First-principles data

orthorhombic Fe4Ni3 intermetallic in Immm was studied in MEAM (force field) (remark: without LO-TO splitting), where its highest zone-center phonon frequency equals 281 cm⁻¹.
B2NP in P-4m2 was studied in DFT-PBE, where its mean electron effective mass equals 0.29 electron masses.
Within DFT-PBE, Sc2GaN3 in P-3m1 (on the lattice of Sc2InN3) is found to have a calculated smallest direct gap of 1.979 eV.
orthorhombic Zr3Ta3Sn4 intermetallic in Amm2 (same cell size and shape as Zr3Ta3Pb4) was studied in DFT-PBE, where its mean distance to the nearest neighbour equals 2.912 Å and its mean distance from the Sn site to its first shell of neighbours equals 3.045 Å.
Within DFT-PBE, rhombohedral CoPd intermetallic in R-3m (ε_biax = -0.75% in the (10-10) plane) is found to have a volume of 13.3 Å³ per atom.
Within DFT (LDA), triclinic Ga2Ge4O11 in P-1 (same cell size and shape as In2Ge4O11) is found to have a calculated band gap of 1.45 eV.
Within DFT-PBEsol, Si7C in P3m1 is found to have a formation energy of 0.23 eV per atom.
Within DFT-r2SCAN, monoclinic FeCd13 intermetallic in C2/m is found to have a density of states within about 0.4 eV of the Fermi level of 0.322 states/eV per atom, a spin polarisation near the Fermi level of -13.97 % and a largest spin moment on one atom of 2.637 μB.